Calculated properties

tetragonal Si5C (I-4m2), +1.5% (001) biaxial strain / GFN1-xTB (tight binding) / V/N 18.1 A^3/atom
tetragonal LaNaOS (P4/nmm) / BEEF-vdW / bulk modulus B_0 58 GPa
tetragonal Nb4RuMo3 (P4/mmm) / DFT-PBEsol / wavenumber of the lowest-lying optical phonon at the Brillouin zone centre (negative if imaginary) 65.56 cm⁻¹ / e-ph resistivity at 300 K (I ∥ ab) 8.955 μΩ cm / c-axis ρ_e-ph at 300 K 15.77 μΩ cm / electron-phonon coupling parameter 0.371 / electron mean free path at 300 K 10.48 nm
SnMoS2Se2 (P3m1) / vdW-DF-cx / density of states within about 0.4 eV of the Fermi energy 0.401 states/eV per atom
K2VI3F (Immm) / LDA+U / highest spin moment of any atom 2.687 μ_B
Ag3InAl2Se6 (I-4) / MACE-MPA-0 (machine-learned potential) / ΔE_f -0.57 eV/atom
CaTiNiAs2 (I-4m2) / DFT-PBEsol / ΔE_f -0.87 eV/atom
La2PtPdP2 (P-6m2), +1% biaxial strain in the (0001) plane / DFT (LDA) / density of states within about 0.2 eV of the Fermi energy 0.327 states/eV per atom / strain energy 2.520 meV/atom / average in-plane normal stress (+ tensile, − compressive) 2.437 GPa
monoclinic Pd2AgAu (P2/m) / DFT (LDA) / V/N 15.2 A^3/atom
tetragonal CaAl3Zn (I4mm) / BEEF-vdW / V/N 20.2 A^3/atom
tetragonal ordered In0.25Ga0.5Al0.25As (I-42m) / DFT-PBEsol / V/N 24.0 A^3/atom
Tl2ZnF4 (I4/mmm), on the lattice of K2ZnF4 / B3PW91 / theoretical min. direct gap 5.029 eV
VAg (P4/nmm) / DFT-HSE06 (remark: doubtful) / average v_F 4.132 10⁵ m/s
tetragonal MgNa2SnTe4 (I-4) / rev-vdW-DF2 / ΔE_f -0.60 eV/atom
tetragonal ordered Mg0.5Zn0.5Te (I-42d), +1% (110) biaxial strain, out-of-plane dimension fixed / DFT-r2SCAN (remark: without LO-TO splitting) / highest phonon wavenumber at q = 0 (without LO–TO splitting) 254 cm⁻¹
tetragonal Tl2SbBi (I-42d) / DFT (LDA) / wavenumber of the lowest-lying optical phonon at the Brillouin zone centre (negative if imaginary) 12.29 cm⁻¹
monoclinic Li2Ba2ZrSe3S2 (C2/m) / DFT-PBEsol / m_e* 0.49 mₑ
LiNaAl2S4 (I-4) / vdW-DF-cx (remark: doubtful: it relaxed to a cell whose proportions differ from the given one's by over 8%) / directionally averaged hole effective mass (harmonic mean) 0.821 mₑ
tetragonal Gd3NiAg2 (P4/mmm) / DFT-PBEsol / transverse elastic wave velocity in the polycrystal 1.589 km s⁻¹ / Debye temperature from elastic constants 190.2 K
CdHgZn2Se3Te (P1) / DFT (LDA) / theoretical electronic band gap 0.29 eV
rhombohedral Cu3NbSe3Te (R3m) / r²SCAN+D3(BJ)-ATM (remark: without LO-TO splitting) / highest phonon wavenumber at q = 0 (without LO–TO splitting) 314 cm⁻¹
orthorhombic CaMgSe2 (Cmcm) / DFT-r2SCAN / m_e* 0.32 mₑ
cubic NbV2 (Fd-3m) / r²SCAN+rVV10 / V/N 15.0 A^3/atom
trigonal Si2CGe (P3m1), +2.4% (0001) biaxial strain / DFT (LDA) / V/N 15.2 A^3/atom
Ba3In2O6 (I4/mmm) / BEEF-vdW / theoretical min. direct gap 1.377 eV
tetragonal CaBe2PAs (I4mm) / DFT-PBEsol / wavenumber of the lowest-lying optical phonon at the Brillouin zone centre (negative if imaginary) 98.79 cm⁻¹ / average κ_L at 300 K 2.964 W/mK / κ_L perpendicular to c at 300 K 3.446 W/mK / lattice thermal conductivity in the c direction at 300 K 2.000 W/mK / average κ_L at 300 K (isotopically pure) 2.967 W/mK
InAl4P4N (R3m) / PET-MAD-S 1.6+D3(BJ) (machine-learned potential) / wavenumber of the lowest-lying optical phonon at the Brillouin zone centre (negative if imaginary) 51.64 cm⁻¹
tetragonal ordered In0.5Al0.5Sb (P4/mmm) / DFT-r2SCAN (remark: doubtful: it relaxed to a cell whose proportions differ from the given one's by over 8%) / ΔE_f 0.20 eV/atom
Cd6TiO8 (Fm-3m) / r²SCAN+D3(BJ) / directionally averaged hole effective mass (harmonic mean) 0.860 mₑ
tetragonal V2Se (P4/nmm) / rVV10 / ΔE_f -0.39 eV/atom
triclinic ordered CuIn0.5Ga0.5TeSe (P1) / DFT-r2SCAN / theoretical min. direct gap 0.435 eV
Cs2HgSnSe4 (I-4) / PET-OMAD-S (machine-learned potential) / C11 40.50 GPa / C12 22.71 GPa / C13 12.16 GPa / C33 18.20 GPa / C44 5.52 GPa